Calculated properties

| crystal | space group | method | result |
|---|---|---|---|
| Ca2CdAsP | Cmc21, No. 36 | r²SCAN+rVV10 shifted to the HSE06 gap | refractive index at 589 nm for light polarized along a 3.44; RI at 589 nm (along b) 3.74; refractive index at 589 nm for light polarized along c 3.53 |
| SnS2O6F2 | P21/c | r²SCAN+rVV10 shifted to the HSE06 gap | refractive index at 589 nm for light polarized at 32° to a 1.68; RI at 589 nm (along b) 1.73; 589 nm refractive index for polarization 11° off the c-axis 1.73 |
| CdNiPuO6 | C2/c | r²SCAN+U shifted to the HSE06 gap | 589 nm refractive index for polarization 16° off the c-axis 2.40; refractive index at 589 nm for light polarized at 18° to a 2.70; RI at 589 nm (along b) 2.88 |
| Ac2MgGeO6 | P4/mmm, No. 123 | r²SCAN shifted to the HSE06 gap | refractive index at 589 nm (E ⊥ c) 2.04; refractive index at 589 nm for light polarized along c 2.03 |
| C6H16N2O6 | P21, No. 4 | r²SCAN+rVV10 shifted to the HSE06 gap | refractive index at 589 nm for light polarized along a 1.53; RI at 589 nm (along b) 1.55; refractive index n for 589 nm light polarised normal to (001) 1.60 |
| SnBrCl | Pnma, No. 62 | r²SCAN+rVV10 shifted to the HSE06 gap | refractive index at 589 nm for light polarized along a 2.37; RI at 589 nm (along b) 2.54; refractive index at 589 nm for light polarized along c 2.40 |
| Fr4PuO5 | I4, No. 79 | r²SCAN+rVV10 shifted to the HSE06 gap | refractive index at 589 nm (E ⊥ c) 1.98; refractive index at 589 nm for light polarized along c 1.90 |
| ordered GeTe0.75Se0.25 | R3m, No. 160 | r²SCAN+rVV10 shifted to the HSE06 gap | refractive index at 589 nm (E ⊥ c) 4.65; refractive index at 589 nm for light polarized along c 5.15 |
| BiCu2AlS4 | I-42m, No. 121 | r²SCAN shifted to the HSE06 gap | refractive index at 589 nm (E ⊥ c) 3.30; refractive index at 589 nm for light polarized along c 2.98 |
| GdI4 | C2/m | r²SCAN+rVV10 shifted to the HSE06 gap | RI at 589 nm (along b) 1.98; 589 nm refractive index for polarization 32° off the c-axis 2.00; refractive index at 589 nm for light polarized at 20° to a 2.16 |
| Ca5PbBr12 | C2/m, No. 12 | r²SCAN shifted to the HSE06 gap+SOC | refractive index n for 589 nm light polarised normal to (001) 1.88; RI at 589 nm (along b) 1.93; refractive index at 589 nm for light polarized along a 1.93 |
| C3H2N2O3 | P21/c, No. 14 | r²SCAN+rVV10 shifted to the HSE06 gap | RI at 589 nm (along b) 1.62; n (λ = 589 nm, E nearly ⊥ ab) 1.65; refractive index at 589 nm for light polarized at 4° to a 1.84 |
| TlNpF5 | Immm | r²SCAN shifted to the HSE06 gap | refractive index at 589 nm for light polarized along a 1.48; RI at 589 nm (along b) 1.51; refractive index at 589 nm for light polarized along c 1.53 |
| ScInTe3 | Cmc21, No. 36 | r²SCAN+rVV10 shifted to the HSE06 gap | refractive index at 589 nm for light polarized along a 3.96; RI at 589 nm (along b) 3.44; refractive index at 589 nm for light polarized along c 4.18 |
| Cs2CaThS4 | P2/m, No. 10 | r²SCAN+rVV10 shifted to the HSE06 gap | 589 nm refractive index for polarization 41° off the c-axis 2.16; RI at 589 nm (along b) 2.23; refractive index at 589 nm for light polarized at 24° to a 2.24 |
| RaPb2P2 | R-3m | r²SCAN+rVV10 shifted to the HSE06 gap | refractive index at 589 nm (E ⊥ c) 4.77; refractive index at 589 nm for light polarized along c 3.74 |